Calculated properties

| formula | symmetry | theory | Cr–Se nearest-neighbor distance [Å] | Sn–Se nearest-neighbor distance [Å] |
|---|---|---|---|---|
| Cr1 Se2 Sn1 | R$\bar{3}$m | r2SCAN meta-GGA | 2.50 | 2.91 |